Calculated properties

Q: What does r2SCAN on r2SCAN+rVV10 geometries give for intact adsorbed MoF6 on F-terminated monoclinic HfO2(001) (7.6 bridging F/nm²) (areal coverage of 0.95 per square nanometer) (remark: one of several forms of this termination; the surface is metastable, as it has a lower form; partly dissociated, with a bond stretched by over 18%; at best metastable, as a reacted form is lower)?
A: The vacuum level (VL) shift due to the adsorbate, referenced to the adsorbate-free surface is 0.17 eV.

Q: What does r2SCAN on r2SCAN+rVV10 geometries give for reacted NiCp2 (turned into C11H13Ni (with CH3 from the slab, on Si)) on α-cristobalite SiO2(101) with 2.4 OSiMe3 and 2.4 OH per nm² (coverage 0.61 per nm²) (remark: one of several forms of this termination; other products may be lower)?
A: The vacuum level (VL) shift due to the adsorbate, referenced to the adsorbate-free surface is 0.05 eV.